DFT results

[r2SCAN+SOC] ordered Sn0.5Ge0.5 in P-6m2, [0001] axis strained uniaxially by -1.5%: density of states within about 0.2 eV of the Fermi level = 0.027 states/eV per atom, energy relative to the unstrained cell = 2.475 meV/atom, uniaxial stress, positive in tension = -1.847 GPa
[OFR2] Ag3GeIn2 in P6/mmm: density of states within about 0.2 eV of the Fermi level = 0.447 states/eV per atom
[rVV10] La2CuZn in R3m: density of states within about 0.2 eV of the Fermi level = 1.104 states/eV per atom, mean Fermi velocity = 2.779 10⁵ m/s, shear modulus (Hill average) = 19.03 GPa, Young's modulus (Hill average) = 47.25 GPa, elastic constant C11 = 79.08 GPa, elastic constant C12 = 24.80 GPa
[DFT (LDA)] CdCs2F6Li in I4/mmm (remark: doubtful: the average over energy may be far from the value at the Fermi level itself, and can even change the other way): density of states within about 0.2 eV of the Fermi level = 0.835 states/eV per atom
[HSE12s] As2CdPb2 in R-3m, using the CdSn2As2 cell parameters: density of states within about 0.2 eV of the Fermi level = 0.239 states/eV per atom
[HISS] NiTa in P4/nmm: density of states within about 0.2 eV of the Fermi level = 0.375 states/eV per atom, mean Fermi velocity = 6.094 10⁵ m/s
[DFT (LDA)] Cr3MnSn2 in P4mm: density of states within about 0.2 eV of the Fermi level = 1.001 states/eV per atom
[AM05] CuSiY in P-6m2: density of states within about 0.2 eV of the Fermi level = 0.540 states/eV per atom, mean Fermi velocity = 5.146 10⁵ m/s
[DFT-HSE06] Pd3Pt in Pmm2 (remark: doubtful): density of states within about 0.2 eV of the Fermi level = 0.921 states/eV per atom, mean Fermi velocity = 4.763 10⁵ m/s
[DFT (LDA)] CSSc2 in R-3m: density of states within about 0.2 eV of the Fermi level = 0.082 states/eV per atom
[DFT-PBEsol] Cd2Y in Fd-3m, using the Mg2Y cell parameters: density of states within about 0.2 eV of the Fermi level = 1.060 states/eV per atom, Drude plasma energy (mean over directions) = 3.875 eV, resistivity times mean free path, ρλ (mean over directions) = 13.70 10⁻¹⁶ Ω m²
[DFT-r2SCAN] GaNi2Pd in P4/mmm, -0.8% (110) biaxial strain: density of states within about 0.2 eV of the Fermi level = 0.608 states/eV per atom, mean Fermi velocity = 3.168 10⁵ m/s, spin polarisation near the Fermi level = -64.03 %, largest spin moment on one atom = 0.474 μB, energy relative to the unstrained cell = 1.720 meV/atom, mean in-plane stress, positive in tension = -2.772 GPa
[BEEF-vdW] C4Ta2VW in Amm2: density of states within about 0.2 eV of the Fermi level = 0.732 states/eV per atom
[MS2] Ir3Sc in Pm-3m, using the TiIr3 cell parameters: density of states within about 0.2 eV of the Fermi level = 0.942 states/eV per atom, mean Fermi velocity = 4.270 10⁵ m/s
[DFT-HSE06] AgAl4Mg in C2/m, +0.8% (001) biaxial strain: density of states within about 0.2 eV of the Fermi level = 0.283 states/eV per atom, energy relative to the unstrained cell = 0.802 meV/atom, mean in-plane stress, positive in tension = 0.783 GPa
[DFT (LDA)] CaSi2Zn in R-3m (remark: doubtful): density of states within about 0.2 eV of the Fermi level = 0.373 states/eV per atom
[GAM] ordered YSe0.5S0.5 in R3m: density of states within about 0.2 eV of the Fermi level = 0.136 states/eV per atom
[DFT (LDA)] AuCu2Sn in P3m1: density of states within about 0.2 eV of the Fermi level = 0.344 states/eV per atom, mean Fermi velocity = 9.388 10⁵ m/s
[rev-vdW-DF2] BiIn4Sb2Se in I-42m, +2% (100) biaxial strain: density of states within about 0.2 eV of the Fermi level = 0.268 states/eV per atom
[WC] AgFe2Ni3 in P4/mmm: density of states within about 0.2 eV of the Fermi level = 0.780 states/eV per atom, spin polarisation near the Fermi level = -52.91 %, largest spin moment on one atom = 2.600 μB
[DFT-r2SCAN] CGePb8 in R3m: density of states within about 0.2 eV of the Fermi level = 0.324 states/eV per atom
[DFT-r2SCAN] Al2La2Te in R-3m: density of states within about 0.2 eV of the Fermi level = 0.472 states/eV per atom, Drude plasma energy (mean over directions) = 2.594 eV, Drude plasma energy (in the basal plane) = 2.689 eV, Drude plasma energy (along c) = 2.392 eV, resistivity times mean free path, ρλ (mean over directions) = 29.66 10⁻¹⁶ Ω m², resistivity times mean free path, ρλ (in the basal plane) = 26.88 10⁻¹⁶ Ω m²
[DFT-PBEsol] IrSnTe4 in C2/m, +3% uniaxial strain along [001]: density of states within about 0.2 eV of the Fermi level = 0.416 states/eV per atom, energy relative to the unstrained cell = 6.202 meV/atom, uniaxial stress, positive in tension = 2.423 GPa
[DFT-r2SCAN] CaSrZn in P4/nmm: density of states within about 0.2 eV of the Fermi level = 1.051 states/eV per atom
[optB88-vdW] LiPtGa in P63/mmc, on the lattice of ZrPtGa: density of states within about 0.2 eV of the Fermi level = 0.347 states/eV per atom
[DFT (LDA)] Al2C3 in C2/m, on the lattice of Mg2C3: density of states within about 0.2 eV of the Fermi level = 0.313 states/eV per atom
[DFT-PBEsol] CMo3N3Zr in Amm2: density of states within about 0.2 eV of the Fermi level = 0.519 states/eV per atom, shear modulus (Hill average) = 106.7 GPa, Young's modulus (Hill average) = 286.7 GPa, Poisson's ratio (Hill average) = 0.344, longitudinal speed of sound in a polycrystal = 7.211 km/s, transverse speed of sound in a polycrystal = 3.519 km/s
[revTPSS] AgBaHO in P4/nmm: density of states within about 0.2 eV of the Fermi level = 0.098 states/eV per atom
[DFT-PBEsol] hafnium lead carbide MAX phase: density of states within about 0.2 eV of the Fermi level = 0.384 states/eV per atom
[r2SCAN+SOC] Ta3ZrVN5 in P3m1: density of states within about 0.2 eV of the Fermi level = 0.226 states/eV per atom
[WC] AsCa2La4NSn2 in I4/mmm: density of states within about 0.2 eV of the Fermi level = 0.587 states/eV per atom
[DFT (LDA)] B2 CoGa in Pm-3m, +2% uniaxial strain along [001], other dimensions held (remark: doubtful: the average over energy may be far from the value at the Fermi level itself, and can even change the other way): density of states within about 0.2 eV of the Fermi level = 0.664 states/eV per atom, mean Fermi velocity = 2.791 10⁵ m/s